{"formula": "NbWS3Se", "sg": "P21/m", "case": "two-dimensional crystal, 2 layers", "xc": "HSE06+D3(BJ)", "calculated E_g [eV]": 0.00}
{"formula": "CaLa2ZrO6", "sg": "R-3", "case": "(10-10) surface plane, 6.9 Å film", "xc": "HISS+SOC", "calculated E_g [eV]": 4.90}
{"formula": "Mg5Pt6Al", "sg": "Immm", "case": "(001) surface plane, 18.7 Å film", "xc": "HSE", "calculated E_g [eV]": 0.00}
{"formula": "ZrCuGa", "sg": "Pnma", "case": "(100) surface plane, 12.9 Å film", "xc": "HSE", "calculated E_g [eV]": 0.00}
{"formula": "VPt3", "case": "(001) film, about 9 Å thick ({0001} on the underlying hexagonal axes), with Rh for the outermost Pt", "xc": "PBEsol+DMFT", "calculated E_g [eV]": 0.00}
{"formula": "Ba2OHI", "case": "(100) film, about 12 Å thick (on the ordered crystal's own axes), with Sr for the outermost Ba", "xc": "sX-LDA", "calculated E_g [eV]": 3.89}
{"formula": "Hg5S2Se2Te", "sg": "I-4m2", "case": "(100) surface plane, 8.7 Å film", "xc": "LDA", "calculated E_g [eV]": 0.47}
{"formula": "CoPdNi4", "sg": "P3m1", "case": "(11-20) surface plane, 7.6 Å film", "xc": "HSE", "calculated E_g [eV]": 0.00}
{"formula": "ordered GaAs0.75Sb0.25", "sg": "Pm", "experiment": "GaAs0.75Sb0.25 (alloy, F-43m): band gap 1.08 eV (film, 300 K, photoemission)", "xc": "HSE", "calculated E_g [eV]": 0.53}
{"formula": "NiV2Se6", "sg": "C2/m", "xc": "PBEsol+DMFT", "calculated E_g [eV]": 0.00}
{"formula": "LuBiO4", "sg": "C2/c", "case": "(010) surface, 10.9 Å film", "xc": "HSE", "calculated E_g [eV]": 2.50}
{"formula": "Ag4Sn", "sg": "I4/m", "case": "(101) surface plane, 10.6 Å film", "xc": "GGA-PBEsol", "calculated E_g [eV]": 0.00}
{"formula": "V2MnPd8", "sg": "C2/m", "xc": "r2SCAN+rVV10", "calculated E_g [eV]": 0.00}
{"formula": "La2Sc", "case": "(110) film, about 10 Å thick", "xc": "GGA-PBEsol", "calculated E_g [eV]": 0.00}
{"formula": "Nb2Sn2Te3S3Se2", "sg": "Cm", "xc": "LDA", "calculated E_g [eV]": 0.00}
{"formula": "Ta2WCu", "case": "(110) film, about 9 Å thick, with Ag for the outermost Cu", "xc": "HISS", "calculated E_g [eV]": 0.00}
{"formula": "SnBiSbTe4", "sg": "P2/m", "case": "two-dimensional crystal, 2 layers", "xc": "HSE", "calculated E_g [eV]": 0.82}
{"formula": "RhPdAs", "case": "(10-10)-oriented slab, about 11 Å thick (on the ordered crystal's own axes), with Pt for the outermost Pd", "xc": "HSE", "calculated E_g [eV]": 0.00}
{"formula": "IrB", "sg": "P4/nmm", "xc": "GGA-PBEsol", "calculated E_g [eV]": 0.00}
{"formula": "Fe5Ga", "sg": "C2/m", "case": "(100) surface plane, 13.8 Å film", "xc": "GGA-PBEsol", "calculated E_g [eV]": 0.00}
{"formula": "Zr4FeGa", "sg": "P4/mcc", "case": "(110) surface plane, 13.7 Å film", "xc": "r²SCAN", "calculated E_g [eV]": 0.00}
{"formula": "Rb2SnBr2Cl4", "sg": "I4/mmm", "xc": "HSE", "calculated E_g [eV]": 3.41}
{"formula": "LiAlO2", "sg": "I41/amd", "case": "(110) surface plane, 9.6 Å film", "xc": "r²SCAN", "calculated E_g [eV]": 4.32}
{"formula": "SrCaAg", "sg": "I4mm", "xc": "N12-SX", "calculated E_g [eV]": 0.00}